crystal  symmetry  functional  remark  net spin moment [Bohr magnetons per atom]
NdCr4Al8  I4/mmm  r²SCAN  4f moments left out  0.00
Eu3Ir4Ge4  I-43m, #217  r²SCAN  the magnetic order is undecided  0.00
Cs3Mg2Cl7  I4/mmm, #139  r²SCAN  -  0.00
Ag2ZrTeO6  R-3, #148  r2SCAN+rVV10  -  0.00
BaHgO2  R-3m  r²SCAN  -  0.00
GaPSe2S2  P2_1/c, #14  HSE06  -  0.00
orpiment (As2S3)  P21/c  r2SCAN+rVV10  -  0.00
Gd3TcO7  Cmcm, #63  r²SCAN  the magnetic order is undecided  0.00